- hexagonal tantalum carbide [P6̄2m], lattice fixed to that of TaN: optB86b-vdW calculated E_g 0.00 eV
- trigonal Zr₂SnS₃Se₃ [P3m1]: rVV10 elastic stiffness constant C13 12.41 GPa, elastic stiffness constant C33 39.77 GPa, elastic stiffness constant C44 8.97 GPa, Poisson's ratio (Voigt–Reuss–Hill average) 0.257